Calculated properties

* Hf2N3Ti2 (Imm2): HSE12 (remark: doubtful: the average over energy may be far from the value at the Fermi level itself, and can even change the other way) density of states within about 0.2 eV of the Fermi level 0.258 states/eV per atom
* Ag4Au (I4/m): mBEEF density of states within about 0.2 eV of the Fermi level 0.256 states/eV per atom
* NTiV (P4/nmm): WC density of states within about 0.2 eV of the Fermi level 0.477 states/eV per atom
* Ba2Al (I4/mmm): vdW-DF2 density of states within about 0.2 eV of the Fermi level 0.835 states/eV per atom, mean Fermi velocity 4.265 10⁵ m/s
* MoP3SnTa3 (Amm2), with the lattice vectors of Ta3MoAsP3: WC density of states within about 0.2 eV of the Fermi level 0.397 states/eV per atom
* LaPtSiN (P4/nmm): optB88-vdW density of states within about 0.2 eV of the Fermi level 0.423 states/eV per atom
* AgBaZn2 (R-3m): DFT (LDA) density of states within about 0.2 eV of the Fermi level 0.664 states/eV per atom, mean Fermi velocity 5.226 10⁵ m/s
* TaIrZn (Imm2), on the lattice of TaIrAu: DFT (LDA) density of states within about 0.2 eV of the Fermi level 0.767 states/eV per atom, mean Fermi velocity 3.544 10⁵ m/s
* S6SnTaZr (P3m1): DFT (r2SCAN) density of states within about 0.2 eV of the Fermi level 0.273 states/eV per atom
* SbTeZn2 (Amm2): OFR2 density of states within about 0.2 eV of the Fermi level 0.312 states/eV per atom, mean Fermi velocity 8.449 10⁵ m/s
* RhNi2AgAl4 (P4/mmm): TM density of states within about 0.2 eV of the Fermi level 0.450 states/eV per atom
* Lu3MgO (Pm-3m): DFT (r2SCAN) (remark: doubtful) density of states within about 0.2 eV of the Fermi level 0.475 states/eV per atom
* Ni2RhZn3 (P4/mmm): TM density of states within about 0.2 eV of the Fermi level 0.348 states/eV per atom
* NbAuAl (I4mm): DFT (LDA) density of states within about 0.2 eV of the Fermi level 0.579 states/eV per atom, mean Fermi velocity 3.791 10⁵ m/s
* ZrAl3-type InPd3 (I4/mmm): optB88-vdW (remark: doubtful: the average over energy may be far from the value at the Fermi level itself, and can even change the other way) density of states within about 0.2 eV of the Fermi level 0.403 states/eV per atom
* Au5Li (P4/mmm): WC (remark: doubtful) density of states within about 0.2 eV of the Fermi level 0.249 states/eV per atom
* Al4HfTi2 (I4/mmm): MS0 density of states within about 0.2 eV of the Fermi level 0.664 states/eV per atom
* Mg2Pd3Sb (P-3m1), under biaxial strain of -1.2% in the (0001) plane: OFR2 density of states within about 0.2 eV of the Fermi level 0.344 states/eV per atom, energy relative to the unstrained cell 3.414 meV/atom, mean in-plane stress, positive in tension -2.771 GPa
* zinc blende CoN, 6 GPa: DFT-PBEsol density of states within about 0.2 eV of the Fermi level 0.692 states/eV per atom, mean Fermi velocity 5.120 10⁵ m/s
* YTe (P4/nmm), on the lattice of ScTe: optB88-vdW density of states within about 0.2 eV of the Fermi level 0.486 states/eV per atom, mean Fermi velocity 5.308 10⁵ m/s
* MnNi5 (Cmmm), strained +2.25% in shear between [100] and [010]: HISS density of states within about 0.2 eV of the Fermi level 0.249 states/eV per atom, spin polarisation near the Fermi level -9.36 %, largest spin moment on one atom 4.309 μB
* GaRh2V (P4/mmm): HISS density of states within about 0.2 eV of the Fermi level 0.452 states/eV per atom, mean Fermi velocity 6.331 10⁵ m/s
* C4GeSi3Ta2 (I-4m2), under biaxial strain of -4.5% in the (110) plane, other dimensions fixed: MS2 density of states within about 0.2 eV of the Fermi level 0.511 states/eV per atom
* AuCuAsO4 (I-4): DFT (r2SCAN) density of states within about 0.2 eV of the Fermi level 0.433 states/eV per atom